Calculations on AlSi2O6 (space group No. 21) ((001)-plane biaxial strain: -3%) with GGA-PBEsol yield a longest distance from O to its first shell of neighbours of 1.731 Å and a strain normal to the (001) plane of 4.077 %.

With r²SCAN, we obtain for TaNbO5 (space group No. 26) ((010)-plane biaxial strain: +3%) a longest distance from O to its first shell of neighbours of 1.937 Å.